Calculated properties

r²SCAN run on Ca2Au2Pb (P4/mbm) finished: reflectivity at 450 nm = 55 %, reflectivity at 550 nm = 57 %, reflectivity at 633 nm = 69 %, reflectivity at 650 nm = 70 %